Calculated properties

Crystal  Symmetry  Case  Functional  Remark  Defect formation energy at the valence band maximum (q = +7) [eV]
rhombohedral YOF  R-3m  P dopant on an O site, μi = μi(pure element) for every species  DFT-HSE06  an unsure finite-size correction; not checked against measurements  -12.30